According to HISS, an O vacancy in amorphous In-Ga-Zn oxide (In:Ga:Zn = 1:3:6) (32 sampled sites that can trap electrons, Fermi level at the conduction band minimum) (remark: a learned potential made the glass; not checked against measurements) has a percentage of sites favoring the +2 charge state energetically of 22 %.
According to HSE06, V_O in amorphous In-Ga-Zn-O (In:Ga:Zn = 5:1:6 at. ratio) (26 sampled electron trap sites, EF at the CBM) (remark: a learned potential made the glass; not checked against measurements) has a percentage of sites favoring the +2 charge state energetically of 77 % and a percentage of sites favoring the 0 charge state energetically of 23 %.